| crystal | space group | system | theory | result |
|---|---|---|---|---|
| hexagonal P2 Si1 Zr6 | P6̄2m | - | PBEsol | average volume per atom 18 Å^3/atom |
| hexagonal Co3 Si1 Ta2 | P6₃/mmc | - | r²SCAN | enthalpy of formation -0.4 eV per atom |
| tetragonal As2 Au4 Mg1 | P4₂/mnm | - | MACE-MPA-0 (machine-learned potential) | enthalpy of formation 0.0 eV per atom |
| Ga4Si2TeSe | I-4 | - | HSE12 | calculated Eg 1.5 eV |
| monoclinic Ge2 Pb1 Se3 | P2₁/m | - | PBEsol | average volume per atom 24 Å^3/atom |
| Cs2NaSmCl6 | Fm-3m | at 2 GPa | PBEsol | magnetization M 0.5 μB per atom |
| RhCo2Ni8 | C2/m | - | PBEsol | enthalpy of formation 0.0 eV per atom |
| monoclinic Fe8 Pd1 Pt3 | P2/m | - | HSE06 | enthalpy of formation -0.4 eV per atom |
| Mn2FeGa3 | P4/mmm | - | PBEsol | DOS within ~0.4 eV of EF 0.686 states/eV per atom; spin polarization ratio near the Fermi energy -35.19 %; maximum site-projected spin moment 2.400 Bohr magnetons |
| MgZnPbMnO6 | R3 | - | r²SCAN | enthalpy of formation -1.8 eV per atom |
| triclinic C₆H₁₂N₂PdS₄ | P1̄ | at 3 GPa | r²SCAN+D3(BJ) | mh* (harmonic average over directions) 2.110 mₑ |
| hexagonal Laves phase Mn₂Co₃Ge | - | - | r²SCAN+rVV10 | DOS within ~0.4 eV of EF 0.576 states/eV per atom; spin polarization ratio near the Fermi energy -45.33 %; maximum site-projected spin moment 3.898 Bohr magnetons |
| B5AlN4P2 | R3 | +0.5% biaxial strain in the (0001) plane | HSE06 | calculated direct gap Eg,dir 3.545 eV; mh* (harmonic average over directions) 0.781 mₑ; E_strained − E_unstrained 0.876 meV per atom; average of the two in-plane principal stresses (tension taken as positive) 3.336 GPa |
| monoclinic As1 Sb1 Se1 Te2 | C2 | at 3 GPa | HSE06 | calculated Eg 0.0 eV |
| tetragonal Pt4 Sc5 Sn1 | P4/mmm | - | r²SCAN+rVV10 | DOS within ~0.2 eV of EF 0.560 states/eV per atom |
| C10H6O6 | C2/c | at 0.5 GPa | evGW0@r²SCAN | calculated direct gap Eg,dir 4.985 eV |